At the optB88-vdW on rev-vdW-DF2 geometries level, an ordered monolayer of the carboxylic acid C12H24O3 (R-COOH → RCOO* + ½ H2, R = 11-hydroxyundecyl) on bare (0001)-oriented cobalt surface (4.76 molecules per square nanometre, with 1 in the computational cell) (remark: not checked against measurements) shows a reaction energy per molecule (from the uncoated surface and the gas, negative if favourable) of -2.48 eV.